{"formula": "L10 PtZn", "sg": "P4/mmm", "case": "(102) surface", "xc": "DFT-r2SCAN", "WF [eV]": 4.68}